Relaxed structures from a DFT study of these cases, among others:
- the reaction 1/2 O2(g) → O(surface) on initially bare NiSi(010), in the setting Pnma, whose b is the shortest axis, after adsorbing 0.9 O per nm²
- the reaction O(g) → O(surface) on initially bare NiSi(010), in the setting Pnma, whose b is the shortest axis, after adsorbing 0.9 O per nm²
- the reaction H2O(g) → O(surface) + H2(g) on initially bare NiSi(010), in the setting Pnma, whose b is the shortest axis, after adsorbing 0.9 O per nm²
- the removal of one surface atom as NiO(g) on initially bare NiSi(010), in the setting Pnma, whose b is the shortest axis, after adsorbing 0.9 O per nm²
- the removal of one surface atom as SiO(g) on initially bare NiSi(010), in the setting Pnma, whose b is the shortest axis, after adsorbing 0.9 O per nm²
- the removal of one surface atom as Ni(g) on bare NiSi(010), in the setting Pnma, whose b is the shortest axis
- the reaction 1/2 O2(g) → O(surface) on initially bare NiSi(010), in the setting Pnma, whose b is the shortest axis, after adsorbing 3.5 O per nm²
- the reaction O(g) → O(surface) on initially bare NiSi(010), in the setting Pnma, whose b is the shortest axis, after adsorbing 3.5 O per nm²

They can include metastable forms and reference structures, such as a clean host or a free molecule. Learned potentials proposed many of the starting structures, and made any amorphous part.

The surface at one coverage (Ni40OSi40), relaxed in r2SCAN+rVV10 with the first 32 atoms held:
81
Lattice="10.1792 0 0 0 11.0949 0 0 0 26" pbc="T T F"
Si 4.181 0.468 2
Si 9.271 0.468 2
Si 1.636 2.305 2
Si 6.726 2.305 2
Ni 5.048 3.819 2
Ni 10.138 3.819 2
Ni 2.503 4.502 2
Ni 7.593 4.502 2
Si 4.181 6.016 2
Si 9.271 6.016 2
Si 1.636 7.853 2
Si 6.726 7.853 2
Ni 5.048 9.367 2
Ni 10.138 9.367 2
Ni 2.503 10.049 2
Ni 7.593 10.049 2
Ni 2.586 1.045 3.674
Ni 7.676 1.045 3.674
Ni 0.041 1.728 3.674
Ni 5.131 1.728 3.674
Si 3.453 3.242 3.674
Si 8.543 3.242 3.674
Si 0.908 5.079 3.674
Si 5.998 5.079 3.674
Ni 2.586 6.593 3.674
Ni 7.676 6.593 3.674
Ni 0.041 7.276 3.674
Ni 5.131 7.276 3.674
Si 3.453 8.79 3.674
Si 8.543 8.79 3.674
Si 0.908 10.626 3.674
Si 5.998 10.626 3.674
Si 1.626 2.282 5.345
Ni 10.133 3.792 5.298
Ni 2.498 4.479 5.311
Ni 7.567 4.512 5.319
Si 4.239 5.972 5.334
Si 9.271 5.991 5.305
Si 1.595 7.915 5.262
Si 6.685 7.851 5.339
Ni 7.58 10.065 5.341
Si 4.171 0.504 5.368
Si 9.24 0.492 5.353
Si 6.715 2.308 5.373
Ni 5.017 3.807 5.409
Ni 5.057 9.395 5.38
Ni 10.115 9.392 5.354
Ni 2.507 10.037 5.369
Ni 2.56 6.558 6.758
Si 0.836 5.075 6.926
Ni 7.683 6.571 6.923
Ni 2.609 1.038 6.982
Ni 0.054 1.694 6.974
Si 3.288 3.183 7.045
Si 8.636 3.312 6.954
Ni 0.081 7.219 6.984
Si 3.495 8.68 6.965
Si 8.547 8.736 6.96
Si 0.878 10.659 7.037
Si 6.05 10.717 7.029
Ni 7.686 1.138 7.081
Ni 5.101 1.784 7.109
Si 6.067 5.02 7.087
Ni 5.131 7.145 7.128
Ni 5.092 9.327 8.439
Ni 2.471 9.986 8.396
Si 4.159 0.284 8.548
Ni 4.773 3.949 8.536
Ni 2.204 4.428 8.523
Ni 7.601 10.011 8.5
Ni 7.844 4.635 8.575
Si 1.794 7.863 8.606
Ni 10.105 9.176 8.553
Si 9.389 0.276 8.703
Si 6.599 2.644 8.656
Si 3.828 6.02 8.67
Si 6.822 7.881 8.684
Si 9.005 6.684 8.882
Ni 8.773 2.373 9.021
Si 10.097 4.172 9.084
O 2.711 6.87 9.634

The surface at one coverage (Ni40O4Si40), relaxed in r2SCAN+rVV10 with the first 32 atoms held:
84
Lattice="10.1792 0 0 0 11.0949 0 0 0 26" pbc="T T F"
Si 4.181 0.468 2
Si 9.271 0.468 2
Si 1.636 2.305 2
Si 6.726 2.305 2
Ni 5.048 3.819 2
Ni 10.138 3.819 2
Ni 2.503 4.502 2
Ni 7.593 4.502 2
Si 4.181 6.016 2
Si 9.271 6.016 2
Si 1.636 7.853 2
Si 6.726 7.853 2
Ni 5.048 9.367 2
Ni 10.138 9.367 2
Ni 2.503 10.049 2
Ni 7.593 10.049 2
Ni 2.586 1.045 3.674
Ni 7.676 1.045 3.674
Ni 0.041 1.728 3.674
Ni 5.131 1.728 3.674
Si 3.453 3.242 3.674
Si 8.543 3.242 3.674
Si 0.908 5.079 3.674
Si 5.998 5.079 3.674
Ni 2.586 6.593 3.674
Ni 7.676 6.593 3.674
Ni 0.041 7.276 3.674
Ni 5.131 7.276 3.674
Si 3.453 8.79 3.674
Si 8.543 8.79 3.674
Si 0.908 10.626 3.674
Si 5.998 10.626 3.674
Si 4.112 0.467 5.328
Si 9.201 0.467 5.328
Si 1.688 2.312 5.349
Si 6.777 2.312 5.349
Ni 5.05 3.816 5.295
Ni 10.14 3.816 5.295
Ni 2.505 4.505 5.295
Ni 7.595 4.505 5.295
Si 4.233 6.009 5.349
Si 9.322 6.009 5.349
Si 1.567 7.854 5.328
Si 6.657 7.854 5.328
Ni 5.037 9.392 5.382
Ni 10.127 9.392 5.382
Ni 2.493 10.025 5.382
Ni 7.582 10.025 5.382
Ni 0.029 1.782 6.85
Ni 5.119 1.782 6.85
Ni 2.574 6.539 6.849
Ni 7.664 6.539 6.849
Si 3.458 3.296 6.976
Si 8.548 3.296 6.976
Si 0.913 5.025 6.976
Si 6.003 5.025 6.976
Si 3.498 8.666 6.986
Si 8.588 8.666 6.986
Si 0.953 10.75 6.986
Si 6.043 10.75 6.987
Ni 2.6 1.197 7.212
Ni 7.69 1.198 7.212
Ni 0.056 7.123 7.212
Ni 5.145 7.123 7.212
Ni 0.024 9.355 8.396
Ni 5.114 9.355 8.396
Ni 2.569 10.061 8.396
Ni 7.659 10.061 8.396
Ni 4.859 4.017 8.579
Ni 9.948 4.017 8.579
Ni 2.314 4.304 8.579
Ni 7.403 4.304 8.579
Si 4.336 0.406 8.656
Si 9.426 0.406 8.656
Si 1.791 7.915 8.656
Si 6.881 7.915 8.656
Si 1.252 2.256 8.798
Si 6.341 2.256 8.798
Si 3.797 6.065 8.798
Si 8.886 6.065 8.798
O 0.164 1.353 9.732
O 5.254 1.353 9.732
O 2.709 6.968 9.732
O 7.799 6.968 9.732

The surface at one coverage (Ni40O8Si40), relaxed in r2SCAN+rVV10 with the first 32 atoms held:
88
Lattice="10.1792 0 0 0 11.0949 0 0 0 26" pbc="T T F"
Si 4.181 0.468 2
Si 9.271 0.468 2
Si 1.636 2.305 2
Si 6.726 2.305 2
Ni 5.048 3.819 2
Ni 10.138 3.819 2
Ni 2.503 4.502 2
Ni 7.593 4.502 2
Si 4.181 6.016 2
Si 9.271 6.016 2
Si 1.636 7.853 2
Si 6.726 7.853 2
Ni 5.048 9.367 2
Ni 10.138 9.367 2
Ni 2.503 10.049 2
Ni 7.593 10.049 2
Ni 2.586 1.045 3.674
Ni 7.676 1.045 3.674
Ni 0.041 1.728 3.674
Ni 5.131 1.728 3.674
Si 3.453 3.242 3.674
Si 8.543 3.242 3.674
Si 0.908 5.079 3.674
Si 5.998 5.079 3.674
Ni 2.586 6.593 3.674
Ni 7.676 6.593 3.674
Ni 0.041 7.276 3.674
Ni 5.131 7.276 3.674
Si 3.453 8.79 3.674
Si 8.543 8.79 3.674
Si 0.908 10.626 3.674
Si 5.998 10.626 3.674
Si 4.147 0.22 5.207
Si 6.654 2.386 5.235
Ni 5.025 3.924 5.235
Si 9.162 0.512 5.308
Ni 2.448 4.577 5.27
Si 9.253 6.077 5.345
Si 6.717 7.849 5.331
Ni 10.154 9.319 5.29
Ni 2.548 9.79 5.339
Si 1.512 2.545 5.432
Ni 7.573 4.541 5.358
Si 4.184 6.083 5.362
Si 1.581 7.727 5.387
Ni 5.053 9.296 5.418
Ni 7.573 10.007 5.373
Ni 10.002 3.974 5.515
Ni 1.213 0.436 5.849
Ni 3.674 2.162 6.024
Ni 7.523 1.138 6.878
Ni 7.63 6.556 6.927
Ni 9.891 1.89 6.989
Si 5.917 5.073 6.984
Ni 2.65 6.527 6.971
Si 8.716 8.543 6.955
Ni 0.185 6.991 7.117
Si 3.486 8.761 7.148
Si 8.13 3.276 7.245
Ni 5.107 7.165 7.309
Ni 9.379 10.601 7.34
Si 5.43 0.588 7.43
Si 1.333 4.693 7.365
Ni 5.808 2.922 7.493
Ni 3.617 4.231 7.479
Ni 3.244 0.01 7.578
Ni 1.344 9.156 7.552
Ni 1.932 2.284 7.839
Ni 9.281 5.015 8.05
Si 7.356 10.318 8.089
Si 1.073 0.249 8.2
Ni 5.285 9.552 8.19
Si 6.831 7.978 8.549
Si 3.944 2.089 8.618
Si 0.135 3.097 8.795
Si 3.943 5.992 8.938
Si 1.475 7.545 9.065
Si 5.573 3.72 9.644
Si 9.051 6.585 9.772
O 2.784 6.824 9.796
O 7.725 7.566 9.87
O 4.908 5.195 10.018
O 4.521 2.537 10.131
Si 8.502 4.161 10.099
O 0.253 7.396 10.15
O 9.633 2.974 10.306
O 7.004 3.629 10.419
O 8.819 5.485 10.99

The surface at one coverage (Ni40O12Si40), relaxed in r2SCAN+rVV10 with the first 32 atoms held:
92
Lattice="10.1792 0 0 0 11.0949 0 0 0 26" pbc="T T F"
Si 4.181 0.468 2
Si 9.271 0.468 2
Si 1.636 2.305 2
Si 6.726 2.305 2
Ni 5.048 3.819 2
Ni 10.138 3.819 2
Ni 2.503 4.502 2
Ni 7.593 4.502 2
Si 4.181 6.016 2
Si 9.271 6.016 2
Si 1.636 7.853 2
Si 6.726 7.853 2
Ni 5.048 9.367 2
Ni 10.138 9.367 2
Ni 2.503 10.049 2
Ni 7.593 10.049 2
Ni 2.586 1.045 3.674
Ni 7.676 1.045 3.674
Ni 0.041 1.728 3.674
Ni 5.131 1.728 3.674
Si 3.453 3.242 3.674
Si 8.543 3.242 3.674
Si 0.908 5.079 3.674
Si 5.998 5.079 3.674
Ni 2.586 6.593 3.674
Ni 7.676 6.593 3.674
Ni 0.041 7.276 3.674
Ni 5.131 7.276 3.674
Si 3.453 8.79 3.674
Si 8.543 8.79 3.674
Si 0.908 10.626 3.674
Si 5.998 10.626 3.674
Ni 4.967 3.705 5.249
Ni 10.122 3.725 5.16
Ni 7.604 4.558 5.184
Si 4.147 5.742 5.229
Si 4.143 0.564 5.346
Si 1.622 2.202 5.349
Si 6.745 2.377 5.32
Ni 2.523 10.082 5.319
Si 9.262 0.758 5.519
Ni 2.419 4.292 5.488
Si 9.496 5.857 5.541
Si 1.449 7.83 5.481
Ni 5.231 9.572 5.5
Ni 7.73 10.196 5.485
Si 6.367 7.325 5.581
Ni 3.672 7.812 5.641
Ni 8.564 7.85 5.661
Ni 0.094 9.728 5.722
Ni 5.097 1.809 6.972
Ni 0.118 2.148 7.137
Si 8.653 3.854 7.133
Si 1.483 0.085 7.183
Ni 7.719 1.591 7.159
Ni 7.739 6.106 7.188
Ni 2.684 6.27 7.157
Si 6.233 10.88 7.159
Ni 6.403 3.866 7.274
Si 3.991 4.268 7.314
Ni 0.531 4.745 7.253
Ni 5.208 6.315 7.336
Ni 0.259 7.184 7.268
Ni 6.685 8.67 7.41
Ni 2.678 2.292 7.52
Ni 2.1 8.886 7.491
Ni 3.861 10.742 7.522
Si 4.372 8.481 7.616
Si 8.936 8.926 7.557
Ni 9.46 11.066 7.814
Si 1.323 3.329 8.936
Si 1.636 5.63 8.953
Si 4.01 1.529 9.122
Si 6.589 5.924 9.123
Si 6.553 3.106 9.358
Si 9.293 1.566 9.613
Si 1.543 8.333 9.646
Si 6.626 8.769 9.676
Si 3.873 10.025 9.807
O 5.196 2.35 9.897
O 7.839 2.263 9.91
Si 9.276 10.079 9.942
O 0.288 2.661 10.011
O 6.592 4.601 10.082
O 1.488 6.739 10.132
O 6.625 7.181 10.158
O 3.537 0.464 10.291
O 0.229 8.998 10.327
O 5.324 9.525 10.32
O 7.86 9.485 10.444
O 2.8 9.005 10.455
O 9.506 0.392 10.738

The surface at one coverage (Ni40O16Si40), relaxed in r2SCAN+rVV10 with the first 32 atoms held:
96
Lattice="10.1792 0 0 0 11.0949 0 0 0 26" pbc="T T F"
Si 4.181 0.468 2
Si 9.271 0.468 2
Si 1.636 2.305 2
Si 6.726 2.305 2
Ni 5.048 3.819 2
Ni 10.138 3.819 2
Ni 2.503 4.502 2
Ni 7.593 4.502 2
Si 4.181 6.016 2
Si 9.271 6.016 2
Si 1.636 7.853 2
Si 6.726 7.853 2
Ni 5.048 9.367 2
Ni 10.138 9.367 2
Ni 2.503 10.049 2
Ni 7.593 10.049 2
Ni 2.586 1.045 3.674
Ni 7.676 1.045 3.674
Ni 0.041 1.728 3.674
Ni 5.131 1.728 3.674
Si 3.453 3.242 3.674
Si 8.543 3.242 3.674
Si 0.908 5.079 3.674
Si 5.998 5.079 3.674
Ni 2.586 6.593 3.674
Ni 7.676 6.593 3.674
Ni 0.041 7.276 3.674
Ni 5.131 7.276 3.674
Si 3.453 8.79 3.674
Si 8.543 8.79 3.674
Si 0.908 10.626 3.674
Si 5.998 10.626 3.674
Ni 5.003 3.735 5.23
Ni 2.467 4.489 5.208
Ni 7.544 4.488 5.198
Si 1.635 2.313 5.332
Si 6.721 2.321 5.321
Ni 10.134 3.796 5.336
Si 4.261 5.831 5.332
Si 9.259 5.879 5.284
Si 4.133 0.546 5.385
Si 9.244 0.528 5.378
Ni 5.118 9.462 5.418
Ni 2.509 10.12 5.365
Ni 7.597 10.116 5.354
Ni 0.071 9.387 5.525
Ni 3.321 7.813 5.614
Si 1.214 7.17 5.695
Si 6.242 7.377 5.787
Ni 8.374 7.878 5.757
Ni 0.012 1.819 7.011
Ni 5.083 1.802 6.999
Si 6.25 10.877 7.042
Ni 2.578 1.337 7.099
Si 1.122 10.728 7.139
Ni 7.66 1.606 7.214
Si 8.772 3.842 7.183
Si 3.977 4.031 7.249
Ni 2.708 6.035 7.216
Ni 1.74 3.617 7.337
Ni 6.464 3.786 7.29
Ni 0.202 5.61 7.299
Ni 7.796 6.041 7.277
Ni 5.273 6.056 7.476
Ni 1.803 8.595 7.472
Ni 4.045 10.529 7.515
Ni 9.034 10.708 7.452
Si 9.672 7.848 7.583
Ni 6.124 8.697 7.636
Si 4.013 8.049 7.669
O 9.051 8.838 8.799
Si 1.551 5.267 9.111
Si 6.667 5.537 9.214
Si 1.524 2.543 9.323
Si 6.46 2.684 9.276
Si 4.02 0.808 9.449
Si 9.032 1.011 9.367
O 5.039 2.058 9.749
Si 1.971 8.148 9.716
O 6.14 8.967 9.652
O 0.027 2.071 9.758
O 2.554 1.41 9.897
O 7.624 1.694 9.852
O 1.723 3.993 10.127
O 6.629 4.132 10.057
O 1.742 6.554 10.081
Si 9.47 9.3 10.331
O 3.451 8.438 10.407
O 9.239 10.877 10.43
O 6.898 6.563 10.477
O 0.82 8.898 10.631
Si 4.792 9.284 10.671
O 4.443 10.84 10.653
Si 6.887 8.11 10.896
O 8.375 8.572 11.293
O 5.674 8.607 11.898

The surface at one coverage (Ni40O24Si40), relaxed in r2SCAN+rVV10 with the first 32 atoms held:
104
Lattice="10.1792 0 0 0 11.0949 0 0 0 26" pbc="T T F"
Si 4.181 0.468 2
Si 9.271 0.468 2
Si 1.636 2.305 2
Si 6.726 2.305 2
Ni 5.048 3.819 2
Ni 10.138 3.819 2
Ni 2.503 4.502 2
Ni 7.593 4.502 2
Si 4.181 6.016 2
Si 9.271 6.016 2
Si 1.636 7.853 2
Si 6.726 7.853 2
Ni 5.048 9.367 2
Ni 10.138 9.367 2
Ni 2.503 10.049 2
Ni 7.593 10.049 2
Ni 2.586 1.045 3.674
Ni 7.676 1.045 3.674
Ni 0.041 1.728 3.674
Ni 5.131 1.728 3.674
Si 3.453 3.242 3.674
Si 8.543 3.242 3.674
Si 0.908 5.079 3.674
Si 5.998 5.079 3.674
Ni 2.586 6.593 3.674
Ni 7.676 6.593 3.674
Ni 0.041 7.276 3.674
Ni 5.131 7.276 3.674
Si 3.453 8.79 3.674
Si 8.543 8.79 3.674
Si 0.908 10.626 3.674
Si 5.998 10.626 3.674
Ni 7.573 4.583 5.242
Ni 7.573 10.131 5.242
Ni 4.974 3.816 5.337
Ni 10.002 3.948 5.259
Ni 2.413 4.328 5.259
Ni 4.974 9.363 5.337
Ni 10.002 9.495 5.259
Ni 2.413 9.875 5.259
Si 6.753 2.463 5.619
Si 6.753 8.011 5.619
Ni 5.686 0.559 5.693
Ni 3.451 1.989 5.74
Ni 5.686 6.107 5.693
Ni 3.451 7.537 5.74
Ni 0.858 0.492 5.779
Ni 8.946 1.9 5.801
Ni 0.858 6.04 5.779
Ni 8.946 7.447 5.801
Si 1.259 2.561 6.15
Si 1.259 8.109 6.15
Si 3.84 5.445 6.611
Si 3.84 10.992 6.611
Si 9.148 5.393 6.759
Si 9.148 10.94 6.759
Ni 7.378 0.978 7.46
Ni 7.585 3.768 7.464
Ni 7.378 6.525 7.46
Ni 7.585 9.315 7.464
Ni 2.487 3.833 7.635
Ni 2.487 9.38 7.635
Ni 2.255 1.059 7.688
Ni 2.255 6.606 7.688
Si 7.769 2.367 9.183
Si 7.179 5.123 9.191
Si 7.769 7.914 9.183
Si 7.179 10.67 9.191
Si 2.633 2.42 9.379
Si 2.145 5.171 9.382
Si 2.633 7.968 9.379
Si 2.145 10.719 9.382
O 9.292 2.349 9.786
O 5.657 5.118 9.792
O 9.292 7.897 9.786
O 5.657 10.666 9.792
O 4.168 2.379 9.921
O 0.605 5.133 9.918
O 4.168 7.927 9.921
O 0.605 10.68 9.918
O 6.767 2.376 10.494
O 8.187 5.16 10.493
O 6.767 7.923 10.494
O 8.187 10.708 10.493
O 1.613 2.408 10.676
O 3.159 5.166 10.679
O 1.613 7.955 10.676
O 3.159 10.713 10.679
Si 0.047 2.376 11.119
Si 5.268 2.375 11.112
Si 4.724 5.145 11.127
Si 9.685 5.149 11.114
Si 0.047 7.923 11.119
Si 5.268 7.923 11.113
Si 4.724 10.693 11.127
Si 9.684 10.696 11.114
O 5.054 0.979 11.936
O 9.922 0.992 11.938
O 5.039 3.764 11.946
O 9.891 3.752 11.938
O 5.053 6.526 11.936
O 9.922 6.54 11.938
O 5.038 9.312 11.946
O 9.891 9.3 11.938

The surface at one coverage (Ni40O32Si40, net moment 0.6 μB), relaxed in r2SCAN+rVV10 with the first 32 atoms held:
112
Lattice="10.1792 0 0 0 11.0949 0 0 0 26" pbc="T T F"
Si 4.181 0.468 2
Si 9.271 0.468 2
Si 1.636 2.305 2
Si 6.726 2.305 2
Ni 5.048 3.819 2
Ni 10.138 3.819 2
Ni 2.503 4.502 2
Ni 7.593 4.502 2
Si 4.181 6.016 2
Si 9.271 6.016 2
Si 1.636 7.853 2
Si 6.726 7.853 2
Ni 5.048 9.367 2
Ni 10.138 9.367 2
Ni 2.503 10.049 2
Ni 7.593 10.049 2
Ni 2.586 1.045 3.674
Ni 7.676 1.045 3.674
Ni 0.041 1.728 3.674
Ni 5.131 1.728 3.674
Si 3.453 3.242 3.674
Si 8.543 3.242 3.674
Si 0.908 5.079 3.674
Si 5.998 5.079 3.674
Ni 2.586 6.593 3.674
Ni 7.676 6.593 3.674
Ni 0.041 7.276 3.674
Ni 5.131 7.276 3.674
Si 3.453 8.79 3.674
Si 8.543 8.79 3.674
Si 0.908 10.626 3.674
Si 5.998 10.626 3.674
Ni 9.175 5.286 4.752
Ni 4.9 3.832 5.179
Ni 4.936 9.537 5.25
Ni 7.328 3.838 5.342
Ni 10.167 9.29 5.298
Ni 7.482 9.874 5.266
Ni 2.45 10.073 5.257
Ni 2.402 4.562 5.412
Ni 10.145 3.303 5.53
Ni 0.515 0.606 5.648
Si 1.391 7.468 5.599
Ni 4.031 0.987 5.705
Si 1.997 2.32 5.685
Ni 6.104 5.985 5.691
Ni 8.306 1.631 5.846
Ni 3.769 7.427 5.812
Ni 8.509 7.491 5.77
Si 6.047 2.043 5.992
Si 6.382 8.104 6.139
Si 8.944 10.754 6.621
Ni 6.133 0.007 6.808
Si 8.077 5.404 6.826
Ni 0.138 5.718 6.802
Si 4.228 5.33 6.852
Ni 3.672 3.003 7.025
Si 3.907 10.354 7.115
Ni 2.23 0.66 7.327
Ni 6.051 4.015 7.334
Ni 2.169 8.901 7.321
Ni 2.378 6.408 7.394
Ni 4.867 8.429 7.726
Ni 6.276 6.335 8.06
O 9.072 10.371 8.224
O 0.997 5.903 8.568
O 1.027 0.706 9.082
O 6.268 0.686 9.227
O 1.139 3.322 9.163
O 6.269 3.348 9.175
O 1.117 9.179 9.225
O 6.262 9.165 9.209
Si 0.079 10.467 9.271
Si 6.062 4.941 9.736
Si 0.915 4.835 9.752
Si 6.63 7.626 9.782
Si 1.386 1.999 10.037
Si 6.535 2.048 10.084
Si 5.981 10.454 10.133
O 4.55 4.86 10.363
O 9.615 4.885 10.411
O 8.151 7.779 10.415
O 2.937 1.886 10.475
O 8.073 2.038 10.563
O 3.027 7.811 10.595
O 4.45 10.453 10.616
Si 1.647 8.647 10.699
O 9.563 10.488 10.714
O 1.997 5.018 10.959
O 7.068 4.905 11.051
O 5.653 7.572 11.134
O 0.43 2.014 11.343
O 5.489 2.046 11.323
O 0.469 7.788 11.374
O 6.964 10.48 11.414
O 2.018 10.01 11.542
Si 3.485 4.89 11.574
Si 8.573 4.911 11.642
Si 3.924 2.043 11.764
Si 4.179 7.622 11.768
Si 9.066 7.715 11.756
Si 9.072 2.108 11.851
Si 8.498 10.462 11.936
Si 3.557 10.332 11.973
O 3.602 3.491 12.431
O 8.811 3.556 12.544
O 3.817 6.208 12.488
O 8.805 6.287 12.491
O 3.669 0.701 12.688
O 8.76 0.767 12.742
O 4.065 8.963 12.723
O 8.738 9.036 12.68
